Simulation summary

the reaction Hf(N(CH3)2)N* → Hf(N(CH3)2)* + N* on Hf/N-terminated HfN(100) by rev-vdW-DF2 (remark: the saddle has no imaginary mode on a rigid slab; the program warned about an electronic state) -> Hf-N distance in the transition state (breaking bond) 3.09 Å, net Bader charge on the adsorbate in the transition state -1.22 e, zero-point correction to the forward barrier -0.03 eV